Simulation summary

## bare Co(0001), surface Co atom (bonded to 9 Co, and to Cl of the adsorbate; 0.1 Å above the adsorbate-free surface's top heavy atom; one of 5 alike) beside reacted SiCl4 (split into Cl2Si (on Co) and 2 × Cl (on Co)), coverage 1.19 per nm²
RPBE ΔSCF on r2SCAN+rVV10 geometries results
remark: its lab check passed, but had no case like this; its calibration, in a metal, may not carry over; other products may be lower; about the mean of a spin-split line
Co 2p3/2 binding energy (referenced to the Fermi level, calibrated to one measured line): 778.09 eV